Within MACE-MPA-0 (machine-learned potential), ZrTi3Si4 (space group Cm) (+2% uniaxial strain along [100], other dimensions held) (remark: without LO-TO splitting) is found to have a top optical phonon of 406 cm-1. GaSbO<sub>4</sub> (space group P2/c) was studied in MACE-MPA-0 (machine-learned potential) (remark: without LO-TO splitting), where its top optical phonon equals 723 cm-1. Within EAM (force field), CsCl-type CoFe (remark: without LO-TO splitting) is found to have a top optical phonon of 289 cm-1. HfRhP (space group P-62m) was studied in DFT (PBEsol) (remark: without LO-TO splitting), where its top optical phonon equals 360 cm-1. Within DFT (PBEsol), MgAg<sub>2</sub>Al<sub>2</sub> (space group C2/m) ((001)-plane biaxial strain: +3.6%) (remark: without LO-TO splitting) is found to have a top optical phonon of 298 cm-1. MgCaTe<sub>2</sub> (space group P4/mmm) was studied in DFT (LDA) (remark: without LO-TO splitting), where its top optical phonon equals 203 cm-1. Within DFT (r2SCAN), K<sub>2</sub>Ba<sub>2</sub>BiSb (space group P-4m2) ((100)-plane biaxial strain: -0.75%) (remark: without LO-TO splitting) is found to have a top optical phonon of 129 cm-1. VPd7 (space group I4/mmm) (+1% uniaxial strain along [110]) was studied in GFN1-xTB (tight binding) (remark: without LO-TO splitting), where its top optical phonon equals 203 cm-1.